Calculated properties

formula & system & functional & remark & saddle-point energy with respect to the gaseous reactant [eV] \\
\hline
N$_{2}$H$_{4}$* dissociation to 2 NH$_{2}$* on Ru(10$\bar{1}$5) pre-covered with 8.9 O atoms/nm² & 1.35 nm² cell & r2SCAN+rVV10//rev-vdW-DF2 & the same calculation in rev-vdW-DF2 missed its lab check on clean surfaces' barriers; the layer rearranges into a higher form than its reference, and a lower one may exist; the search may have missed a lower arrangement of the layer; any barrier to entering the layer is left out & -1.12 \\